Simulation summary

formula & case & theory & remark & result \\
\hline
bare tungsten(110) & (cyclopentadienyl)trimethoxohafnium adsorbed on a full inhibitor layer of acetic acid (bound by AcOH → C2H3O2* + ½ H2; 7.4 per nm²), less one molecule per cell,, 1.48 nm² cell & r2SCAN+rVV10 & - & interatomic distance of the closest molecule–inhibitor hydrogen–hydrogen pair 2.38 Å; vertical position of the precursor's Hf atom relative to the topmost non-hydrogen atom of the unperturbed layer, positive above 3.7 Å \\
HfO$_2$ (amorphous, 6.7 OH/nm²) with the adsorbate from O-H* + Ru(PhEt)(Et-chd) → O-Ru(PhEt)(Et-chd·H)* & reaction Ru(PhEt)(Et-chd·H)* + H2 → Ru(Et-chd·H)(H2)* + PhEt (with further changes of bonds), 1.19 nm² cell & r2SCAN+rVV10 & not checked against measurements; a lower path may exist; one patch of a glass that a learned potential made; the precursor's own reaction is doubtful; the saddle covers only part of the step & activation barrier from the adsorbed state 1.25 eV; transition-state energy relative to the separated reactants 1.11 eV \\
bare TiN(100) slab & HfCl4 adsorbed on a full inhibitor layer of acetic acid (bound by AcOH → C2H3O2* + ½ H2; 5.6 per nm²), less one molecule per cell,, 1.78 nm² cell & rev-vdW-DF2//r2SCAN+rVV10 & not checked against measurements & adsorption energy of the intact molecule, negative when bound -1.78 eV \\
a-SiO$_2$ in the dried state (surface concentration of free OH: 1.4/nm²) with Si sites that are strained and exposed & reaction Ru(tmm)(CO)3 → Ru(tmm)(CO)2* + CO (Ru(tmm)(CO)3 = tricarbonyl(trimethylenemethane)ruthenium) at a full inhibitor layer of (dimethylamino)trimethylsilane (bound by SiMe3(NMe2) → SiC3H9* + C2H6N*; 0.7 per nm²), 1.45 nm² cell, gas at 10 Pa & transition-state theory on optB88-vdW//r2SCAN+rVV10 & not checked against measurements; one patch of a glass that a learned potential made; the slab has a lower form; with estimated vibrations & log10 of the rate constant from the adsorbed state in s⁻¹ at 250 °C -1.4 \\
bare copper(110) & reaction [C6H6N]* + HfCl4 → Cl* + [C6H6N]HfCl3* at a full inhibitor layer of aniline (bound by aniline → C6H6N* + ½ H2; 3.7 per nm²), 1.08 nm² cell & r2SCAN+rVV10 & not checked against measurements; the top may be a constrained point on the way into the layer & transition-state energy relative to the separated reactants 0.11 eV; activation barrier from the adsorbed state 0.80 eV \\
bare ruthenium(0001) & reaction HfCp(NMe2)3 → C11H22HfN3* + H* (by C-H scission; HfCp(NMe2)3 = (cyclopentadienyl)tris(dimethylamido)hafnium) at a full inhibitor layer of (dimethylamino)trimethylsilane (bound by SiMe3(NMe2) → SiC5H14N* + ½ H2; 1.9 per nm²), 1.57 nm² cell, gas at 10 Pa & transition-state theory on r2SCAN+rVV10 & not checked against measurements; an unconfirmed saddle; the inhibitors move aside, over an unknown barrier; with estimated vibrations & Arrhenius activation energy for reaction from the adsorbed state (250 °C) 0.94 eV; log10 of the rate constant from the adsorbed state in s⁻¹ at 250 °C -0.7 \\